compound; symmetry; method; surface energy γ [J/m²]
tetragonal La3BiO2(105); No. 139; DFT (r2SCAN); 0.71